O vacancy near the interface of an amorphous SiO2 layer on a MoS2 monolayer, 4.5 Å into the amorphous SiO2 from interface 1, total charge 0, reaction: Si-Si + H2O → Si-OH + H-Si by HISS (remark: one path at one site in one model; may include a change elsewhere in the stack; not checked against measurements) -> energy of the transition state with respect to the neutral site plus free H2O 2.06 eV
a regular Si-Si bond near the interface of SiO2 on Si0.75Ge0.25(001) strained to Si, 1.5 Å into the Si0.75Ge0.25 from interface 1, total charge 0, reaction: Si-Si + H2O → Si-OH + H-Si by HISS (remark: one path at one site in one model; a route with other bond changes is lower; more than one step, with one saddle converged; HSE06 and r2SCAN have different tops; not checked against measurements) -> energy of the transition state with respect to the neutral site plus free H2O 3.03 eV
a regular Si-N bond near the interface of Si3N4 on the polar faces of Al0.25Ga0.75N, 1.1 Å into the amorphous Si3N4 from interface 2, the N face, (000-1), of Al0.25Ga0.75N against Si3N4, total charge 0, reaction: Si-N + H2O → Si-OH + H-N by HSE (remark: one path at one site in one model; the bonds that change differ from those named; an end point may not be fully relaxed; may include a change elsewhere in the stack; more than one step, with one saddle converged; not checked against measurements) -> energy of the transition state with respect to the neutral site plus free H2O 1.95 eV